r2SCAN predicts that Au<sub>5</sub>Bi<sub>4</sub>Cu (I4) has a resistivity times mean free path along worst axis of 16.2 ×10⁻¹⁶ Ω m².
r2SCAN gives CoZr<sub>3</sub> (Pnma) an interband ε2 (3 eV) of 16 and an interband ε2 (5 eV) of 8.7.
r²SCAN+rVV10 predicts that C<sub>9</sub>H<sub>9</sub>CrNO<sub>7</sub> (Cc) has an electron density of states mass of 4.4 m_e, an effective density of conduction states at 300 K of 2.3e+20 per cm³, a distance to the next conduction band of 0.08 eV, a hole mass of 33 m_e, a hole density of states mass of 16 m_e and an effective density of valence states at 300 K of 1.6e+21 per cm³.
r2SCAN predicts that BaCuGa<sub>2</sub>Pd (P4/nmm) has an interband ε2 (3 eV) of 5.9 and an interband ε2 (5 eV) of 5.5.
r2SCAN predicts that N<sub>2</sub>Si<sub>5</sub>Sr<sub>6</sub> (Pmmn) has a formation energy of -0.74 eV per atom.
r²SCAN+SOC gives C<sub>30</sub>H<sub>22</sub>N<sub>2</sub> (P-1) a valence spin splitting of 0.00 meV, a valence spin splitting coefficient α of 0.00 eV Å, a conduction spin splitting of 0.00 meV and a conduction spin splitting coefficient α of 0.00 eV Å.
r2SCAN gives Al<sub>6</sub>Cu<sub>6</sub>In (Immm) (remark: metallic, and in good metals electrons carry most of the heat) a bulk over shear modulus of 3.04, a longitudinal sound speed of 5.27 km/s, a transverse sound speed of 2.52 km/s, a mean sound speed of 2.83 km/s, a Debye temperature of 348 K and a minimum lattice thermal conductivity of 0.98 W/(m K).
r2SCAN gives La<sub>2</sub>MgO<sub>6</sub>Sn (R-3) a density of 6.66 g/cm³.
r2SCAN gives Ca5CdO6 (C2/m) a bulk over shear modulus of 1.62, a longitudinal sound speed of 7.29 km/s, a transverse sound speed of 4.25 km/s, a mean sound speed of 4.71 km/s, a Debye temperature of 587 K and a minimum lattice thermal conductivity of 1.5 W/(m K).
r²SCAN+rVV10 predicts that ClI<sub>4</sub>Pa (I4/m) has an electron density of states mass of 21 m_e, an effective density of conduction states at 300 K of 2.4e+21 per cm³, a distance to the next conduction band of 0.00 eV, a hole mass of 3.7 m_e, a hole density of states mass of 6.5 m_e and an effective density of valence states at 300 K of 4.2e+20 per cm³.
r2SCAN gives CLa<sub>2</sub>S (R-3m) an interband ε2 (3 eV) of 3.5 and an interband ε2 (5 eV) of 8.0.
r²SCAN+U+rVV10 predicts that CdNi2Cl6 (P-31m) has an electron density of states mass of 30 m_e, an effective density of conduction states at 300 K of 4.1e+21 per cm³, a distance to the next conduction band of its spin of 0.00 eV, a hole mass of 3.7 m_e, a hole density of states mass of 7.5 m_e and an effective density of valence states at 300 K of 5.1e+20 per cm³.
r2SCAN predicts that Hf4ZnSnN2 (P-6m2) has a plasma frequency of 3.74 eV, a rms Fermi velocity of 5.58 ×10⁵ m/s, a resistivity times mean free path of 20.5 ×10⁻¹⁶ Ω m², a lowest plasma frequency of 1.82 eV, a highest plasma frequency of 4.39 eV and a resistivity times mean free path along best axis of 15.1 ×10⁻¹⁶ Ω m².
r2SCAN gives AuSiSr<sub>2</sub> (Amm2) a states at the Fermi level of 0.50 per eV per atom.
r²SCAN+rVV10 predicts that Ba<sub>2</sub>NPtSb (P4/mmm) has an interband ε2 (0.5 eV) of 3.5, an interband ε2 (0.75 eV) of 3.3, an interband ε2 (1 eV) of 3.5, an interband ε2 (1.25 eV) of 4.0, an interband ε2 (1.5 eV) of 5.5 and an interband ε2 (2 eV) of 4.5.
r²SCAN+U predicts that F<sub>11</sub>Mo<sub>2</sub>Y (Ibam) has a largest spin moment within a sphere of 1.14 μB and a best other order less best altermagnet of -6.8 meV per magnetic atom.